First-principles data

## monoclinic KSnFI2 [P21/m, No. 11]
r2SCAN+D3(BJ) results
minimum first-shell coordination distance d_min of I: 3.141 angstrom
longest I–neighbour distance in the first coordination sphere: 3.185 angstrom

## monoclinic CaClI [C2/m, No. 12]
HSE06+D3 results
minimum first-shell coordination distance d_min of I: 3.135 angstrom
longest I–neighbour distance in the first coordination sphere: 3.148 angstrom